[PBEsol] RaCa2Sb2 (P-3m1): orientationally averaged effective hole mass (harmonic average) = 0.487 m₀, arithmetic mean of the Voigt and Reuss shear moduli = 17.34 GPa, VRH Young's modulus = 43.98 GPa, elastic tensor component C11 = 53.83 GPa, elastic tensor component C12 = 24.80 GPa
[vdW-DF3-opt1] Sc5ZrIn4 (P4/mmm), (110) surface, 7.0 Å film: work function φ = 3.97 eV
[PBEsol] ZrPd6In (P4/mmm) (remark: doubtful: the average over energy may be far from the value at the Fermi level itself, and can even change the other way): D(E) averaged from about 0.4 eV below to about 0.4 eV above E_F = 0.459 states/eV per atom
[r2SCAN] RbCrCl3 (C2/c), Sb_Cr defect (site 2 of 2), on 1 of 8 sublattice sites (remark: not the ground state): substitution energy E_sub = 2.69 eV
[rVV10+SOC] (0 0 1)-oriented NbVB surface (I4/mmm), 13.0 Å thin film: γ_surf = 3.26 J/m^2
[rVV10] AlSe (P63mc), Br_Se defect (site 4 of 4), on 1 of 24 sublattice sites: substitution energy E_sub = 0.94 eV
[HSE06] K3NbO2S2 (Fmm2), (110) surface, 6.9 Å film: calculated bandgap = 3.91 eV
[PET-OMat-S+D3(BJ) (machine-learned potential)] Hf3SnS8 (P2/m), free-standing 2D crystal, layer count 2: cleavage energy = 0.39 J/m^2